Calculated properties

1. Lu2O2Se in P63/mmc, neutral Se vacancy, 30-atom cell, from the pure elements: HSE (remark: doubtful: it includes the strain energy of another functional's geometry) formation enthalpy 4.5 eV
2. Ca₃Bi₂Sb in #162, neutral Ca on the Sb site (CaSb), 36-atom cell, from the pure elements: SOGGA (remark: doubtful: it includes the strain energy of another functional's geometry) formation enthalpy 0.7 eV
3. Cs₂Ag₂ZrS₃Se in #1, neutral O interstitial (Oᵢ), 36-atom cell, from the pure elements: DFT-LDA (remark: doubtful: it includes the strain energy of another functional's geometry) formation enthalpy -1.5 eV
4. La₂Pt₂Pd₄B in #139, neutral N interstitial (Nᵢ), 36-atom cell, from the pure elements: r²SCAN formation enthalpy 0.0 eV
5. CeCo₂P₂ in #139, neutral Ce vacancy (VCe), 25-atom cell, from the pure elements: PET-OMat-S (machine-learned potential) formation enthalpy 3.7 eV
6. lithium triniobate in #1, neutral O vacancy (VO) (site 4 of 8), 36-atom cell, from the pure elements: GAM (remark: doubtful: it includes the strain energy of another functional's geometry) formation enthalpy 4.2 eV
7. Ta₃Mo₅ in #160, neutral Ta vacancy (VTa) (next to 4 Mo and 4 Ta), 32-atom cell, Ta-rich: DFT-LDA (remark: doubtful: it includes the strain energy of another functional's geometry) formation enthalpy 4.1 eV
8. WMn₂Si in #123, neutral Mn on the Si site (MnSi), 32-atom cell, from the pure elements: OFR2 (remark: doubtful: it includes the strain energy of another functional's geometry) formation enthalpy 0.6 eV
9. Ga₅Al₂P₄Sb₃ in #8, neutral P vacancy (VP) (site 4 of 4), 42-atom cell, from the pure elements: GGA-PBEsol (remark: doubtful) formation enthalpy 2.4 eV
10. Pt₆AuCu₅ in #71, neutral Pt on the Cu site (PtCu) (site 2 of 3), 36-atom cell, from the pure elements: MACE-MPA-0 (machine-learned potential) formation enthalpy 0.2 eV
11. In3Al2P2As3 in Imm2, neutral As-on-Al antisite (next to 4 As), 30-atom cell, from the pure elements: GGA-PBEsol formation enthalpy 2.1 eV
12. A-site-ordered perovskite AgCu₃V₄O₁₂, neutral vanadium on the Cu site, 40-atom cell, from the pure elements: r²SCAN+D3(BJ) (remark: doubtful: it includes the strain energy of another functional's geometry) formation enthalpy -4.9 eV
13. Pb₈Se₃Te₅ in #10, neutral Te vacancy (VTe) (site 1 of 3), 32-atom cell, from the pure elements: GGA-PBEsol (remark: doubtful) formation enthalpy 2.1 eV
14. W₃MoS₂Te₆ in #25, neutral S on the W site (SW) (site 2 of 3), 48-atom cell, from the pure elements: rev-vdW-DF2 (remark: doubtful: it includes the strain energy of another functional's geometry) formation enthalpy 3.4 eV
15. La5Pb3S in P63/mcm, neutral S vacancy, 36-atom cell, from the pure elements: r²SCAN formation enthalpy 5.0 eV
16. Co₇Ge₄ in #187, neutral Co vacancy (VCo) (site 2 of 4), 33-atom cell, Co-rich: PET-OMat-S (machine-learned potential) formation enthalpy 0.7 eV
17. HfTaPd₆ in #194, neutral Hf vacancy (VHf), 48-atom cell, from the pure elements: HSE (remark: doubtful: it includes the strain energy of another functional's geometry) formation enthalpy 2.6 eV
18. Mg₃Pb₄S₇ in #166, neutral S vacancy (VS) (site 2 of 4), 42-atom cell, from the pure elements: DFT-LDA (remark: doubtful: it includes the strain energy of another functional's geometry) formation enthalpy 2.2 eV
19. Ga₃As₂Sb in #115, neutral Sb on the As site (SbAs) (site 3 of 3), 24-atom cell, from the pure elements: PET-MAD-S 1.6 (machine-learned potential) formation enthalpy 0.5 eV
20. InGa₆P₃As₄ in #160, neutral Ga vacancy (VGa) (site 3 of 6), 42-atom cell, from the pure elements: GGA-PBEsol (remark: doubtful: it relaxed to a cell whose proportions differ from the given one's by over 8%) formation enthalpy 3.1 eV
21. RbCrSnSe4 in Pm, neutral Se vacancy (site 2 of 4), 28-atom cell, from the pure elements: HSE (remark: doubtful: it includes the strain energy of another functional's geometry) formation enthalpy 1.9 eV
22. CrCo₄Ga₃ in #123, neutral Co vacancy (VCo) (8-fold site), 32-atom cell, from the pure elements: r²SCAN (remark: doubtful) formation enthalpy 0.2 eV
23. Cd₅ZnSe₅Te in #25, neutral Se vacancy (VSe) (site 4 of 5), 24-atom cell, from the pure elements: optB88-vdW (remark: doubtful: it includes the strain energy of another functional's geometry) formation enthalpy 2.4 eV
24. TaSn2Pt2Se10 in P-3m1, neutral F interstitial, 45-atom cell, from the pure elements: PET-MAD-S 1.6 (machine-learned potential) (remark: doubtful: it includes the strain energy of another functional's geometry) formation enthalpy -2.6 eV